Simulation summary

The reaction O-H* + O-SiH3* → (O)2SiH2* + H2 (later ligand exchange; following O-H* + SiH3(NiPr2) → O-SiH3* + HNiPr2; the grafted Si is bonded to one O of the surface) on α-phase Al₂O₃(0001) surface after hydroxylation, with an areal density of bridging OH of 15.3 nm⁻² (1.37 nm² cell) was studied in rev-vdW-DF2//r²SCAN+rVV10 (remark: not checked against measurements), where its reaction energy including product desorption equals -0.30 eV, its pre-desorption reaction energy (to adsorbed products) equals -0.37 eV and its E_des of the gaseous product equals 0.08 eV.
CH₂CHCHCH₂O(a) → CH₂CHCHCHO(a) + H(a) on the Rh(111) facet was studied in RPBE//rev-vdW-DF2 (remark: not checked against measurements), where its surface reaction energy ΔE, each adsorbate in its own cell equals -0.54 eV.
Within RPBE//rev-vdW-DF2, TiCl₃* → TiCl₂* + Cl* on N/Ti-terminated TiN(100) (remark: this method puts whole depositions too far uphill) is found to have a surface reaction energy ΔE, each adsorbate in its own cell of 0.41 eV.
the reaction MoCp2* + H* → Mo(Cp)* + CpH* on Mo(111) was studied in r²SCAN+rVV10//rev-vdW-DF2 (remark: this method puts whole depositions too far uphill), where its surface reaction energy ΔE, each adsorbate in its own cell equals 0.07 eV.
Within RPBE//rev-vdW-DF2, Ru(CH₂CHCHCH₂)(a) → Ru(CH₂CHCCH₂)(a) + H(a) on the Ru(101̄5) facet (remark: this method puts whole depositions too far uphill) is found to have a surface reaction energy ΔE, each adsorbate in its own cell of 0.24 eV.
the reaction HBr* → Br* + H* on Si-terminated C54-TiSi2(111) precovered with 18.4 Si per nm² (1.36 nm² cell) was studied in r²SCAN+rVV10//rev-vdW-DF2 (remark: not checked against measurements; the surface itself rearranges; the layer rearranges into a lower form than its reference; an adsorbed state may be short-lived; the layer is metastable), where its surface reaction energy ΔE, each adsorbate in its own cell equals -1.96 eV.
The reaction O-H* + MoO2Br2 → O-MoO2Br* + HBr on a-HfO₂ with a surface OH coverage of 6.7 per nm² (1.19 nm² cell) was studied in ωB97M-V//r²SCAN+rVV10 (remark: not checked against measurements; one patch of a glass that a learned potential made), where its ΔE_rxn (separated reactants → adsorbed products) equals -1.40 eV, its reaction energy to the fully separated products, referenced to the separated reactants equals -1.18 eV and its product desorption energy equals 0.23 eV.
Within rev-vdW-DF2, the reaction AlCl3* → AlCl2* + Cl* on Ir(111) (remark: this method puts whole depositions too far uphill) is found to have a surface reaction energy ΔE, each adsorbate in its own cell of -0.05 eV.
Within HSE06-D3(BJ)//r²SCAN+rVV10, the reaction Ru(tmm)(CO)3 → Ru(tmm)(CO)2* + CO (Ru(tmm)(CO)3 = tricarbonyl(trimethylenemethane)ruthenium) at a full inhibitor layer of aniline (bound by aniline → C6H6N* + H*; 1.4 per nm²) on amorphous SiO₂ after drying, with exposed, strained Si and a free OH coverage of 1.4 per nm² (1.45 nm² cell) (remark: not checked against measurements; one patch of a glass that a learned potential made; the slab has a lower form) is found to have a ΔE_rxn (separated reactants → adsorbed products) of 0.60 eV and a reaction energy to the fully separated products, referenced to the separated reactants of 0.74 eV.
Within rev-vdW-DF2//r²SCAN+rVV10, the reaction O-H* + MoO2Cl2 → O-MoO2Cl* + HCl at a full inhibitor layer of acetic acid (bound by AcOH + OH* → C2H3O2* + H2O; 3.4 per nm²), less one molecule per cell, on amorphous WO₃, OH coverage 4.1 nm⁻² (native WOx model) (1.46 nm² cell) (remark: not checked against measurements; a structure isn't fully relaxed; one patch of a glass that a learned potential made) is found to have a reaction energy to the fully separated products, referenced to the separated reactants of 0.17 eV.
Within r²SCAN+rVV10, the reaction O-H* + Ru(EtCp)2 → O-Ru(EtCp)* + EtCpH (Ru(EtCp)2 = bis(ethylcyclopentadienyl)ruthenium) at a full inhibitor layer of aniline (bound by aniline + OH* → C6H6N* + H2O; 2.3 per nm²) on hydroxylated m-ZrO₂(1̄11) with 4.5 bridging OH/nm² (1.33 nm² cell) (remark: not checked against measurements) is found to have a reaction energy to the fully separated products, referenced to the separated reactants of 1.48 eV.
The etch step *AlH + *H → AlH2(g) (the Al is an adatom, and takes H from the terrace) on Al(111) with a terrace H coverage of 8.2 nm⁻² (1.10 nm² cell) was studied in r²SCAN+rVV10 (remark: not checked against measurements), where its energy change of the surface reaction up to the adsorbed products, without desorption equals -0.35 eV and its energy change to the adsorbed product in its lowest-energy binding mode found equals -0.53 eV.
Within RPBE//rev-vdW-DF2, Si₂* → 2 Si* on Al/Co-terminated CoAl(110) (remark: not checked against measurements) is found to have a surface reaction energy ΔE, each adsorbate in its own cell of -0.08 eV.
The reaction Mo(C6H6)2 → Mo(C6H6)* + C6H6* on bare W(110) slab (1.13 nm² cell) was studied in RPBE//r²SCAN+rVV10 (remark: not checked against measurements; a structure isn't fully relaxed), where its ΔE_rxn (separated reactants → adsorbed products) equals -2.50 eV.
Within RPBE//rev-vdW-DF2, COOH(a) → CO₂(a) + H(a) on the Co(0001) facet (remark: not checked against measurements) is found to have a surface reaction energy ΔE, each adsorbate in its own cell of -0.69 eV.
the H-elimination step cyclo[C(CH₃)CH₂CH₂CH₂CH]* → cyclo[C(CH₃)CH₂CH₂CHCH]* + H* on an Pt(111) slab was studied in RPBE//rev-vdW-DF2 (remark: not checked against measurements), where its surface reaction energy ΔE, each adsorbate in its own cell equals -0.06 eV.